## Cs2Sb2SSe3 (space group No. 1)
PBEsol results
frequency of the highest optical mode at Γ in the computed cell: 318.1 1/cm

## SnAl2Te (space group No. 122)
PET-OMat-S (machine-learned potential) results
c44: 28.64 GPa
νH: 0.250
longitudinal wave speed cL in a polycrystal: 4.184 km/s
aggregate shear-wave velocity VS: 2.416 km/s
θD from the mean sound velocity: 253.8 K

## In5N4As (space group No. 44)
PBEsol results
remark: without LO-TO splitting
highest Γ-point phonon frequency: 538 1/cm

## indium antimonide-I
M06-2X results
computed bandgap energy: 2.70 eV
experimental value: band gap 0.17 eV (zincblende, 300 K)

## RbCsHOBr (space group No. 8)
PBEsol results
electron effective mass: 0.38 m_0

## F (space group C2/m), at 3 GPa
rVV10 results
average volume per atom: 11.7 Å^3/atom

## Nb3CON (space group No. 44)
PBEsol results
average volume per atom: 11.5 Å^3/atom

## InK3I4 (space group No. 139), +3% [100] uniaxial strain
LDA results
computed direct band gap: 2.238 eV

## AlScN2 (space group No. 115)
WC results
computed bandgap energy: 2.01 eV

## InGaN2 (space group R-3m)
GFN1-xTB (tight binding) results
average volume per atom: 12.6 Å^3/atom

## Gd6As2PSb3 (space group No. 12)
MACE-MPA-0 (machine-learned potential) results
average volume per atom: 27.7 Å^3/atom

## Ni2LuYSb2 (space group No. 115), (2,2) superlattice
PET-OMat-S (machine-learned potential) results
average κL at 300 K: 5.139 W/m-K
lattice thermal conductivity perpendicular to the c axis at 300 K: 5.856 W/m-K
κL,c(300 K): 3.707 W/m-K
mean κ_lat of the monoisotopic crystal at T = 300 K: 5.207 W/m-K

## PtHf3S3Se5 (space group No. 156), +2% biaxial strain in (0001), no Poisson relaxation
HISS+SOC results
computed direct band gap: 1.895 eV

## Co2LaB2 (space group No. 139), (001) biaxial strain, ε = -3%
r²SCAN results
bulk resistivity × MFP, c direction: 12.09 10⁻¹⁶ Ω m²
energy difference ΔE with respect to the unstrained lattice: 24.50 meV/atom
average in-plane stress (σxx + σyy)/2 (tensile > 0): -9.612 GPa

## Hg2SiGePAs3 (space group No. 1)
HSE06 results
computed direct band gap: 0.437 eV

## AlIn5P6 (space group No. 115)
PET-OMat-S (machine-learned potential) results
c44: 44.30 GPa
νH: 0.271
theoretical Vickers hardness (Hv, empirical model): 5.053 GPa
longitudinal wave speed cL in a polycrystal: 4.982 km/s
aggregate shear-wave velocity VS: 2.793 km/s
θD from the mean sound velocity: 314.9 K